Computed values

compound & space group & system & theory & first-shell Hf bond distance (max.) [Å] & mean strain normal to the load axis [%] \\
\hline
BaCu2HfS4 & I222 & +1.2% uniaxial strain along [100] & r²SCAN & 2.406 & -0.423 \\